Calculated properties

Calculations on low-density amorphous InGaZnO$_{4}$ (mass density 5.53 g/cm³) containing an O_i defect (charge -2, as an oxide ion, with O bonded to Ga at 1.90 Å, In at 2.03 Å, In at 2.11 Å) with r2SCAN (remark: a learned potential made the glass) yield a highest harmonic vibrational frequency of the defect atoms (host fixed) of 656 cm-1 and a q$_{Bader}$ of that O of -1.30 e.
Calculations on the reaction Ru(EtCp)(dmpd)(g) + 22/3 H2(g) → Ru(s) + 16/3 C2H4(g) + 10/3 CH4(g) (dmpd: 2,4-dimethylpentadienyl) with rev-vdW-DF2 (remark: this method missed its lab check, putting depositions too far uphill) yield a ΔE$_{elec}$ of reaction of -1.57 eV, a reaction free energy ΔG(T = 200 °C, p$_{i}$ = 1 bar for each gas) of -2.08 eV, a reaction free energy ΔG(T = 300 °C, p$_{i}$ = 1 bar for each gas) of -2.36 eV and a reaction free energy ΔG(T = 400 °C, p$_{i}$ = 1 bar for each gas) of -2.60 eV.
With ωB97M-V//ωB97X-D3(BJ), we obtain for the unimolecular decomposition of isolated In(SH)⁺ to SH and In⁺ (remark: not checked against measurements) an energy of dissociation at 0 K of 0.43 eV.
Calculations on the reaction Zr(acac)3* + F* → Zr vacancy + ZrF(acac)3(g) at a top Zr atom (originally bonded to 6 F) on ZrF$_{4}$ (β polymorph), (100) surface (1.54 nm² cell) with RPBE//r2SCAN+rVV10 (remark: not checked against measurements; a state may be metastable; crowded by its periodic images) yield a desorption energy (E$_{des}$) of the etch product of -1.34 eV.